compound & symmetry & case & functional & remark & result \\
\hline
(001)-oriented Y$_{6}$Bi$_{2}$SbTe$_{3}$ surface & C2/m, No. 12 & top layer a half-occupied layer of Te, then Y and Bi & r²SCAN+rVV10 & - & isotropic part of the surface stress tensor (positive for tension) 0.8 N/m \\
BaCaGaF7 & P2/c & (001) surface, ending in 3 F over Ba & r2SCAN meta-GGA & - & surface energy γ 0.34 J/m2 \\
alpha-Ti & P63/mmc & dilute Ag solute & r2SCAN meta-GGA & it replaces Ti & solution energy E$_{sol}$ (elemental solute reference) 0.34 eV; ΔH$_{sol}$ at saturation 0.47 eV; volume difference relative to the pure host -0.8 Å³ per solute atom; binding energy E$_{b}$ of the most strongly bound adjacent solute–vacancy pair 0.33 eV \\
CaGa2S4 & Fddd & interstitial S, in the growth that favours it most & r²SCAN with HSE06 band edges & - & defect formation energy at the valence band maximum (q = +2) -0.53 eV; defect formation energy at the valence band maximum (q = +1) 0.48 eV; defect formation energy at the valence band maximum (q = 0) 1.09 eV; defect formation energy at the valence band maximum (q = -1) 3.93 eV; defect formation energy at the valence band maximum (q = -2) 5.71 eV \\
TiPtSi & Pnma & (100) surface, ending in Ti over Pt & r2SCAN meta-GGA & - & isotropic part of the surface stress tensor (positive for tension) -1.5 N/m \\
(11$\bar{2}$0)-oriented HgCdSeS surface & R3m, No. 160 & top layer HgCdSeS, then HgCdSeS, from the bulk band edges & r²SCAN+rVV10 & - & E$_{vac}$ − E$_{CBM}$ 5.40 eV \\
xenotime YPO4 & I41/amd & Ca on Y's site & r²SCAN with HSE06 band edges & further charges may be stable & (0/−1) defect level above the top of the valence band 1.20 eV; (0/−1) defect level below the bottom of the conduction band 6.62 eV \\
(101)-oriented Zr$_{3}$TiBi$_{2}$ surface & Immm, No. 71 & top layer a half-occupied layer of Ti, then Zr & r2SCAN meta-GGA & - & isotropic part of the surface stress tensor (positive for tension) 0.5 N/m \\
(010)-oriented Sm$_{2}$(CN$_{2}$)$_{3}$ surface & C2/m, No. 12 & top layer Sm2(CN2)3, then Sm2(CN2)3, from the bulk band edges & r2SCAN meta-GGA & 4f levels left out & IP 5.51 eV \\
(10$\bar{1}$0)-oriented BaSrPd$_{2}$P$_{2}$ surface & P$\bar{3}$m1, No. 164 & top layer P (out of PdP), then Pd (out of PdP) and BaSr & r2SCAN meta-GGA & - & vacuum work function 4.53 eV \\
Sr3Ag2Al7 & R-3m & (01-12) surface, ending in AgAl2 over Sr & r2SCAN meta-GGA & - & isotropic part of the surface stress tensor (positive for tension) 0.9 N/m \\
sillenite-type Bi$_{12}$SiO$_{20}$ & - & P dopant on a Si site (PSi) & HSE06 hybrid DFT & - & (+1/0) defect level above the top of the valence band 3.61 eV; (+1/0) defect level below the bottom of the conduction band 0.00 eV \\
Ta2Pd3Se8 & Pbam & self-trapped electron & r2SCAN meta-GGA & no self-trapped carrier was found & energy gain of the trapped state over the delocalized state 0.00 eV \\
(001)-oriented La$_{2}$C$_{2}$Cl surface & C2/c, No. 15 & top layer a half-occupied layer of Cl, then La & r2SCAN meta-GGA & - & surface energy γ 0.98 J/m2 \\
(010)-oriented Ba$_{2}$GeSe$_{2}$S$_{2}$ surface & P2$_{1}$/m, No. 11 & top layer Se, then Ba$_{2}$GeS$_{2}$ & r²SCAN+rVV10 & - & surface energy γ 0.43 J/m2 \\
TiSnO$_{4}$ & Cm, No. 8 & Al dopant on a Sn site (AlSn), site 2a at 0.68 0 0.15 & r²SCAN with HSE06 band edges & - & PL FWHM (300 K, electron capture, initial charge 0) 0.68 eV \\
SrCaYRuO6 & Pc & (010) surface, ending in O over O and Ca & r2SCAN meta-GGA & - & surface energy γ 1.31 J/m2 \\
(20$\bar{1}$)-oriented Ca$_{3}$Ga$_{2}$Ge$_{4}$O$_{14}$ surface & C2, No. 5 & top layer O, then Ca and O, from the bulk band edges & HSE06 hybrid DFT & - & IP 7.41 eV \\
Sr$_{3}$TeS$_{2}$ & Immm, No. 71 & interstitial H (H$_{\mathrm{i}}$) & HSE06 hybrid DFT & - & (+1/−1) defect level above the top of the valence band 1.50 eV; (+1/−1) defect level below the bottom of the conduction band 1.15 eV \\
ZnSeO$_{3}$ & Pnma, No. 62 & N dopant on an O site (NO), site 8d at 0.19 0.08 0.37 & r²SCAN with HSE06 band edges & - & PL FWHM (300 K, electron capture, initial charge 0) 0.64 eV \\
Sr$_{2}$Ni$_{2}$Cu & R$\bar{3}$m, No. 166 & - & r²SCAN+rVV10 & - & layer height h from lowest to highest nucleus 4.74 angstrom; layer strain upon isolation from the bulk 0.4 %; stacking period per layer in the parent crystal 8.85 angstrom; d$_{min}$ (interlayer, atom to atom) 4.03 angstrom \\
4H-SiC & P6$_{3}$mc, No. 186 & silicon divacancy (VSi–VSi) & HSE06 hybrid DFT & v_Si–v_Si(0) can rearrange into a lower defect; v_Si can rearrange into a lower defect & binding energy of the complex (positive = bound) for p-type limit, E$_{F}$ = E$_{v}$ 0.51 eV; binding energy of the complex (positive = bound) for E$_{F}$ = E$_{v}$ + E$_{g}$/2 -0.04 eV; binding energy of the complex (positive = bound) for neutral pair from neutral constituents 0.51 eV \\
Ba4 La2 O12 Ru1 Sb1 & C2/m & V$_\text{O}^{0}$ center, 4i site at (0.09, 0, 0.87), O-rich conditions & r2SCAN meta-GGA & - & defect formation energy 4.26 eV \\
AlVO$_{4}$ & C2/m, No. 12 & interstitial H (H$_{\mathrm{i}}$) & HSE06 hybrid DFT & - & (+1/0) defect level above the top of the valence band 2.31 eV; (+1/0) defect level below the bottom of the conduction band 1.56 eV \\